Compound & Symmetry & Case & Theory & Result \\
\hline
Li$_{3}$ClI$_{2}$ & Imm2, no. 44 & $\mathrm{Br_{I}}$, sublattice concentration 1/10 & HSE06 & computed widest gap near the Fermi level 5.195 eV; computed gap between filled and empty levels 5.195 eV \\
WNi$_{2}$ & P6/mmm, no. 191 & $\mathrm{W_{Ni}}^{0}$, 36-atom host supercell & r2SCAN & mean outward shift of the defect site's first shell of neighbours 0.062 Å; largest shift of a host atom 0.124 Å \\
Sc$_{4}$FeGa & C2/c, no. 15 & (110) surface plane, 12.5 Å thick film & HSE06 & work function 3.39 eV \\
ordered Ti$_{0.5}$Zr$_{0.5}$S$_{2}$ & C2/c, no. 15 & - & r2SCAN+D3(BJ) & onset of strong absorption (10 per μm) 1.347 eV; reflectance at 589 nm 42.26 %; refractive index at 589 nm 3.853; extinction coefficient at 589 nm 1.772; refractive index at 193 nm 1.883; extinction coefficient at 193 nm 1.781 \\